Task: estimate the transition-state theory on PBE0-D3(BJ) on r2SCAN+rVV10 geometries result for one H2O molecule in Si30B8O72 model of borosilicate glass with four B for every 15 Si (remark: not checked against measurements; the glass is a bond-switching model; uncertain by an order of magnitude or more; a real film may be far more permeable; in some cells what the saddle joins is unconfirmed, or the barrier is only a lower bound for its path, or a lower path may be missing).
Answer: median log10 gas permeability over 5 cells (mol·m⁻¹·s⁻¹·Pa⁻¹, dilute limit, 200 °C) -19.1, median log10 gas permeability over 5 cells (mol·m⁻¹·s⁻¹·Pa⁻¹, dilute limit, 400 °C) -18.2 and median log10 gas permeability over 5 cells (mol·m⁻¹·s⁻¹·Pa⁻¹, dilute limit, 900 °C) -17.1

Q: What does transition-state theory on r2SCAN+rVV10 give for one He atom in amorphous As2Se3 network (in the limiting constriction of one cell, whose centre lies 2.15 Å from the nearest atom of the undistorted network, shortest contact 2.62 Å for He···Se) (remark: not checked against measurements; a learned potential made the glass; the top is approximate, as no saddle converged; uncertain by an order of magnitude or more; a real film may be far more permeable)?
A: The common logarithm of that cell's permeation coefficient in mol/(m s Pa) for a dilute gas at 25 °C is -21.9, the common logarithm of that cell's permeation coefficient in mol/(m s Pa) for a dilute gas at 200 °C is -18.7 and the common logarithm of that cell's permeation coefficient in mol/(m s Pa) for a dilute gas at 400 °C is -17.0.

Q: What does transition-state theory on r2SCAN+rVV10 give for one triplet O2 molecule in amorphous Al3O3N network (in the limiting constriction of one cell, whose centre lies 1.08 Å from the nearest atom of the undistorted network, shortest contact 2.01 Å for O···Al) (remark: not checked against measurements; a learned potential made the glass; bonds of the glass change; the search can miss sites where the gas takes an electron or reacts; for the intact gas, which may also react with the glass; the gas is partly an ion, which semilocal DFT favours; some of the gas's spin passes to the glass; the barrier is only a lower bound for its path; uncertain by an order of magnitude or more; a real film may be far more permeable)?
A: The common logarithm of that cell's permeation coefficient in mol/(m s Pa) for a dilute gas at 25 °C is -76.1, the common logarithm of that cell's permeation coefficient in mol/(m s Pa) for a dilute gas at 200 °C is -53.9 and the common logarithm of that cell's permeation coefficient in mol/(m s Pa) for a dilute gas at 400 °C is -42.6.

Task: estimate the transition-state theory on r2SCAN+rVV10 result for one HF molecule in amorphous GeSe2 (at one cell's bottleneck, centred 2.61 Å from the nearest atom of the undisturbed glass, closest contact H to Se 2.14 Å) (remark: not checked against measurements; a learned potential made the glass; may hold only below about 10^4 Pa; uncertain by an order of magnitude or more; a real film may be far more permeable).
Answer: common logarithm of that cell's permeation coefficient in mol/(m s Pa) for a dilute gas at 25 °C -15.0

Task: estimate the transition-state theory on r2SCAN+rVV10 result for one Ar atom in amorphous Y2O3 network (remark: not checked against measurements; a learned potential made the glass; uncertain by an order of magnitude or more; a real film may be far more permeable; in some cells a lower path may be missing, or the gas only turns or shifts at the saddle, or the barrier is only a lower bound for its path, or one of the path's saddles is unconfirmed, so the barrier may be too low, or what the saddle joins is unconfirmed, or the top is approximate, as no saddle converged).
Answer: median log10 gas permeability over 5 cells (mol·m⁻¹·s⁻¹·Pa⁻¹, dilute limit, 25 °C) -80.3, median log10 gas permeability over 5 cells (mol·m⁻¹·s⁻¹·Pa⁻¹, dilute limit, 200 °C) -55.9 and median log10 gas permeability over 5 cells (mol·m⁻¹·s⁻¹·Pa⁻¹, dilute limit, 400 °C) -43.6

Task: estimate the transition-state theory on r2SCAN+rVV10 result for one Xe atom in amorphous TiSi2O6 (remark: not checked against measurements; a learned potential made the glass; uncertain by an order of magnitude or more; a real film may be far more permeable).
Answer: median log10 gas permeability over 5 cells (mol·m⁻¹·s⁻¹·Pa⁻¹, dilute limit, 25 °C) -60.7, median log10 gas permeability over 5 cells (mol·m⁻¹·s⁻¹·Pa⁻¹, dilute limit, 200 °C) -43.6, median log10 gas permeability over 5 cells (mol·m⁻¹·s⁻¹·Pa⁻¹, dilute limit, 400 °C) -35.0 and median log10 gas permeability over 5 cells (mol·m⁻¹·s⁻¹·Pa⁻¹, dilute limit, 900 °C) -26.2

Q: What does transition-state theory on r2SCAN+rVV10 give for one Ar atom in amorphous InGaZnO4 (at one cell's bottleneck, in a ring of 1 Ga, 2 In, 2 Zn and 5 O atoms, centred 1.79 Å from the nearest atom of the undisturbed glass, closest contact Ar to In 2.54 Å) (remark: not checked against measurements; a learned potential made the glass; bonds of the glass change; one of the path's saddles is unconfirmed, so the barrier may be too low; a lower path may be missing; uncertain by an order of magnitude or more; a real film may be far more permeable)?
A: The common logarithm of that cell's permeation coefficient in mol/(m s Pa) for a dilute gas at 25 °C is -84.1, the common logarithm of that cell's permeation coefficient in mol/(m s Pa) for a dilute gas at 200 °C is -58.3 and the common logarithm of that cell's permeation coefficient in mol/(m s Pa) for a dilute gas at 400 °C is -45.2.

Task: estimate the transition-state theory on r2SCAN+rVV10 result for one N2 molecule in amorphous WO3 network (in the limiting constriction of one cell, whose centre lies 2.89 Å from the nearest atom of the undistorted network, shortest contact 3.00 Å for N···O) (remark: not checked against measurements; a learned potential made the glass; its cells are open ones, with large voids; what the saddle joins is unconfirmed; a lower path may be missing; the top is approximate, as no saddle converged; uncertain by an order of magnitude or more; a real film may be far more permeable).
Answer: common logarithm of that cell's permeation coefficient in mol/(m s Pa) for a dilute gas at 25 °C -11.5, common logarithm of that cell's permeation coefficient in mol/(m s Pa) for a dilute gas at 200 °C -12.1 and common logarithm of that cell's permeation coefficient in mol/(m s Pa) for a dilute gas at 400 °C -12.3